Calculations on a B–Li defect pair (B_Ga–Li_Ga) in GaN (charge -1, spin 1/2, about C1 symmetry, nucleus: N with 1 B at 1.61 Å and 2 Ga at 2.01 to 2.02 Å, with the most spin) with HSE06 yield a smallest-magnitude principal value of the ¹⁴N hyperfine tensor of -4.46 MHz, a ¹⁴N principal hyperfine coupling constant (middle by magnitude) of -5.45 MHz, an A(¹⁴N) principal value (largest in magnitude) of 109 MHz and a core-polarization contribution to the ¹⁴N isotropic hyperfine coupling constant of -38.7 MHz.

Calculations on substitutional Mo on the Al site in AlN (charge +1, spin 1, about C3v symmetry, nucleus: N with 3 Al at 1.90 to 1.92 Å and 1 Mo at 1.96 Å, 1.96 Å from the atom with the most spin, mean of 3 alike) with HSE06 yield a smallest-magnitude principal value of the ¹⁴N hyperfine tensor of 0.79 MHz, a ¹⁴N principal hyperfine coupling constant (middle by magnitude) of -2.28 MHz, an A(¹⁴N) principal value (largest in magnitude) of -4.02 MHz and a core-polarization contribution to the ¹⁴N isotropic hyperfine coupling constant of -0.91 MHz.

With HSE06, we obtain for substitutional Bi on the Si site in β-Si3N4 (P63/m) (charge -2, spin 1/2, about Cs symmetry, nucleus: N with 3 Si at 1.74 to 1.75 Å, 3.3 Å from the atom with the most spin, mean of 2 alike) a smallest-magnitude principal value of the ¹⁴N hyperfine tensor of 3.32 MHz, a ¹⁴N principal hyperfine coupling constant (middle by magnitude) of 3.36 MHz, an A(¹⁴N) principal value (largest in magnitude) of 5.48 MHz and a core-polarization contribution to the ¹⁴N isotropic hyperfine coupling constant of -0.58 MHz.

Calculations on a Be–N defect pair (Be_B–N_B) in hexagonal BN (at the measured lattice, charge 0, spin 1/2, about Cs symmetry, nucleus: N with 1 N at 1.38 Å and 2 B at 1.46 to 1.48 Å, 1.38 Å from the atom with the most spin) with HSE06 yield a smallest-magnitude principal value of the ¹⁴N hyperfine tensor of -5.07 MHz, a ¹⁴N principal hyperfine coupling constant (middle by magnitude) of -5.32 MHz, an A(¹⁴N) principal value (largest in magnitude) of 8.80 MHz and a core-polarization contribution to the ¹⁴N isotropic hyperfine coupling constant of -3.66 MHz.

With HSE06, we obtain for a N–F defect pair (N_O–F_i) in monoclinic ZrO2 (P21/c) (charge -1, spin 1/2, on the O site with 3 Zr at a mean 2.09 Å, about C1 symmetry, nucleus: N with 3 Zr at 2.12 to 2.18 Å and 1 F at 2.16 Å, part of the defect and with the most spin) (remark: this charge is never the stable one) a smallest-magnitude principal value of the ¹⁴N hyperfine tensor of -11.0 MHz, a ¹⁴N principal hyperfine coupling constant (middle by magnitude) of -11.6 MHz, an A(¹⁴N) principal value (largest in magnitude) of 100 MHz and a core-polarization contribution to the ¹⁴N isotropic hyperfine coupling constant of -38.5 MHz.